DFT results

Compound; Space group; System; Functional; Density of states within about 0.4 eV of the Fermi level [states/eV per atom]
rock-salt ScSe; No. 225; Na-on-Sc substitution, 1 in 16; BEEF-vdW; 0.642